{"compound": "Ca₂AsI", "space_group": "#166", "system": "light: 450, lifetime: 1, gap: G0W0, bands: semilocal", "method": "a photovoltaic cell's simulation (drift-diffusion, with G0W0's gap and AMSET on r2SCAN's bands)", "monochromatic cell efficiency η at 450 nm [%]": 0.00}
{"compound": "MgZn₂Se₃", "space_group": "#36", "method": "a photovoltaic cell's simulation (drift-diffusion, with HSE06's gap and AMSET on r2SCAN's bands)", "monochromatic cell efficiency η at 450 nm [%]": 0.00}
{"compound": "LiInSe2", "space_group": "Pna21", "system": "light: 450, lifetime: 1, gap: HSE06, bands: semilocal", "method": "a photovoltaic cell's simulation (drift-diffusion, with HSE06's gap and AMSET on r2SCAN's bands)", "monochromatic cell efficiency η at 450 nm [%]": 63.1, "PV cell open circuit voltage under laser light (λ = 450 nm) [V]": 2.09, "J_sc/P_in (450 nm laser) [mA/W]": 348, "FF under 450 nm laser irradiation [%]": 87}
{"compound": "LiMgCdAlTe4", "space_group": "I-4", "system": "light: 450, lifetime: 1, gap: HSE06, bands: semilocal", "method": "a photovoltaic cell's simulation (drift-diffusion, with HSE06's gap and AMSET on r2SCAN's bands)", "monochromatic cell efficiency η at 450 nm [%]": 62.0, "PV cell open circuit voltage under laser light (λ = 450 nm) [V]": 2.10, "J_sc/P_in (450 nm laser) [mA/W]": 351, "FF under 450 nm laser irradiation [%]": 84}
{"compound": "TeS₇", "space_group": "#4", "system": "light: 450, lifetime: 1, gap: G0W0, bands: semilocal", "method": "a photovoltaic cell's simulation (drift-diffusion, with G0W0's gap and AMSET on r2SCAN's bands)", "monochromatic cell efficiency η at 450 nm [%]": 0.00}
{"compound": "Ca2MgZnAs2Cl2", "space_group": "P3m1", "system": "light: 450, lifetime: 1, gap: HSE06, bands: semilocal", "method": "a photovoltaic cell's simulation (drift-diffusion, with HSE06's gap and AMSET on r2SCAN's bands)", "monochromatic cell efficiency η at 450 nm [%]": 51.4, "PV cell open circuit voltage under laser light (λ = 450 nm) [V]": 1.65, "J_sc/P_in (450 nm laser) [mA/W]": 358, "FF under 450 nm laser irradiation [%]": 87}